Computed values

When WOBr3 (Immm) is calculated with GGA-PBEsol, the static dielectric constant is 32. When orthorhombic OsOF4 (No. 19) is calculated with r2SCAN+rVV10, the total magnetic moment per atom is 0.0 μB per atom. We ran r²SCAN on hexagonal LiZnGa (No. 194) and found that its solar absorption efficiency of a flat surface is 27 %, its plasmonic quality factor −ε1/ε2 at 300 nm is 1.86, its reflectance at 300 nm is 78 % and its visible light transmittance of a film 10 nm thick is 19 %. We ran HSE06 on NaAuF4 (I41/a) and found that its calculated smallest valence-to-conduction band separation at the same k-point is 4.71 eV. When LiNi2Sn2 (P-6m2) is calculated with GGA-PBEsol, the atomic volume is 15 Å³ per atom. When orthorhombic Ca2HgN (No. 63) is calculated with r2SCAN+rVV10, the total magnetic moment per atom is 0.0 μB per atom. When chalcopyrite CuGaTe2 (I-42d) is calculated with the Wannier-Mott model (on r2SCAN's masses and permittivity), the exciton Bohr radius (Wannier-Mott model) is 110.9 angstrom and the exciton binding energy Eb (Wannier–Mott model) is 0.006 eV. When ReNCl4 (I4) is calculated with r2SCAN+rVV10, the theoretical density is 4.20 g/cc, the decomposition energy (negative if stable) is 108 meV per atom and the cohesive energy Ec is 3.65 eV atom⁻¹. When orthorhombic Cs2PbF4 (No. 60) is calculated with r²SCAN, the total magnetic moment per atom is 0.0 μB per atom. We ran r²SCAN on rutile RhO2 and found that its atomic volume is 10 Å³ per atom. When 6H hexagonal perovskite Ba3SrTa2O9 (gap: HSE06, wavelength: 589, thickness: 500) is calculated with r2SCAN+rVV10 with independent particles and HSE06's gap, where absorption reaches 1 per μm (remark: by direct transitions alone, 0.14 eV above the indirect gap), the E(α = 1 μm⁻¹) is 5.84 eV. We ran r²SCAN on monoclinic Sr6Si2NH (No. 12) and found that its atomic volume is 27 Å³ per atom.